C15 RbBi₂ was studied in DFT-r2SCAN (remark: doubtful: the k-mesh, or the interpolation on it, may be too coarse), where its DOS within ~0.4 eV of E_F equals 0.283 states/eV per atom. Within DFT-r2SCAN, a neutral Pt vacancy (site 1 of 4) in Mg2Pt9Ga [P4/mmm] (24-atom cell) is found to have a DOS within ~0.4 eV of E_F of 0.719 states/eV per atom. Within DFT (LDA), Hf₂Pt₉Sb [P4/mmm] is found to have a DOS within ~0.4 eV of E_F of 0.405 states/eV per atom. Zr8C4O3 [C2/m] was studied in DFT-HSE06, where its DOS within ~0.4 eV of E_F equals 0.281 states/eV per atom.